Calculated properties

formula; symmetry; system; functional; r²SCAN adsorption energy E_ads of molecularly adsorbed H₂O [eV]
Ta2Ni3Si; P63/mmc; (0001) surface; r²SCAN; -1.11
Zr₅Co₄Ni; Cmcm; (010) face; r²SCAN; -0.89
YZr₂N₃; P-3m1; (01-12) face; r²SCAN; -0.72
Hf₅Te₄; I4/m; (110) face; r²SCAN; -0.78
CoSb₃ (cobalt triantimonide); Im-3; (100) face; r²SCAN; -0.55
Ta₈Sn; R-3; (10-10) face; r²SCAN; -0.95
Zr₃N₂; R-3m; (0001) face; r²SCAN; -0.91
YZr; Pbcm; (100) surface; r²SCAN; -0.78